Calculated properties

| crystal | space group | theory | remark | result |
|---|---|---|---|---|
| La2CoPtO6 | R-3, no. 148 | r2SCAN+U | - | mean spins with what they induce (Co) 3 μB |
| C2H18CoN2O12S2 | P-1 | r2SCAN+U+rVV10 | - | magnetisation 0.11 T |
| Sr3Ag4Zn4 | Immm, no. 71 | r²SCAN | - | permittivity at 633 nm (ε1) -14; permittivity at 633 nm (ε2) 9.0 |
| CoSiC4O4F3 | Cmce | r2SCAN+U+rVV10 | - | field gradient Vzz (Co) 11.4 ×10²¹ V/m²; field gradient's asymmetry (Co) 0.00; quadrupole coupling size (Co) 116 MHz; highest NQR line (Co) 24.8 MHz; field gradient Vzz (Si) -3.35 ×10²¹ V/m²; field gradient's asymmetry (Si) 0.07 |
| La3Ru2Zn | P4/mmm, no. 123 | r²SCAN | - | electrons per atom (filled shells, Zn 3d) 10; band centre from the Fermi level (filled shells, Zn 3d) -7.48 eV |
| BaCu2V2O8 | I-42d, no. 122 | r2SCAN shifted to the HSE06 gap | - | onset of direct absorption at 1 per μm 3.62 eV; theoretical onset above band gap 0.01 eV; onset of direct absorption at 10 per μm 4.01 eV; direct absorption at 589 nm 0.00 per μm; efficiency of an ideal solar cell 0.5 μm thick by direct absorption 0.8 % |
| Sr3GaAlSi2 | Imm2, no. 44 | r²SCAN | - | interband ε2 (3 eV) 13; interband ε2 (5 eV) 5.9 |
| VCr2C | Cmcm | r²SCAN | - | shear modulus 158 GPa; Young's modulus 403 GPa; Poisson ratio 0.28; density 7.03 g/cm³; hydrostatic bulk modulus 301 GPa; universal anisotropy index 0.19 |
| ordered Ba0.5Ca0.5Rh2 | F-43m, no. 216 | r²SCAN | - | bulk modulus 117 GPa |
| SrIrAs2 | Cmcm, no. 63 | r²SCAN | metallic, and in good metals electrons carry most of the heat | bulk over shear modulus 2.67; longitudinal sound speed 4.04 km/s; transverse sound speed 2.02 km/s; mean sound speed 2.27 km/s; Debye temperature 243 K; minimum lattice thermal conductivity 0.58 W/(m K) |
| TaV2Se2S4 | P3m1 | r2SCAN+rVV10 | - | mean Bader charge (Ta) 1.57 e; mean Bader charge (V) 1.54 e; mean Bader charge (Se) -0.76 e; mean Bader charge (S) -0.78 e |
| SmNi2P2 | I4/mmm, no. 139 | r²SCAN | - | nearest neighbours (Ni–P) 2.27 Å; nearest neighbours (Sm–P) 3.01 Å |
| Sc2TaRu5Si2 | P4/mbm, no. 127 | r²SCAN | - | states at Fermi level with spin-orbit coupling 0.39 per eV per atom; cohesive energy with spin-orbit coupling 6.30 eV/atom |
| La8Ge3Sb3 | C2, no. 5 | r2SCAN+rVV10 | - | nearest neighbours (La–Ge) 3.05 Å; nearest neighbours (La–Sb) 3.20 Å |
| CdInIO6 | P-31c | HSE | - | theoretical least direct gap 3.01 eV; theoretical band gap with spin-orbit coupling 2.86 eV; theoretical least direct gap with spin-orbit coupling 3.01 eV |
| LiPmPtSn | F-43m, no. 216 | r²SCAN | - | mean Bader charge (Li) 0.85 e; mean Bader charge (Pm) 1.40 e; mean Bader charge (Pt) -1.75 e; mean Bader charge (Sn) -0.49 e |